Formula, Space group, Functional, Calculated Eg [eV], experiment
hexagonal IrSeI, "P6₃mc, no. 186", HSE06, 1.35, -
orthorhombic CaBiO₂I, "Amm2, no. 38", HSE06, 2.75, -
tetragonal BiOBr, "P4/nmm, no. 129", DD-RSH-CAM with spin-orbit coupling, 3.17, optical gap = 2.84 eV (Tauc plot)
monoclinic AgBiCdO₄, "P2/m, no. 10", HSE06, 0.72, -